Calculated properties

1. Au₂Na₃ [P4/mmm, No. 123], 2 GPa: DFT (PBEsol) average DOS within approximately ±0.2 eV of the Fermi level 0.226 states/eV per atom
2. Li2WO4 [Fd-3m]: SevenNet-l3i5 (machine-learned potential) lowest zone-center optical phonon frequency (negative if imaginary) 88.36 cm⁻¹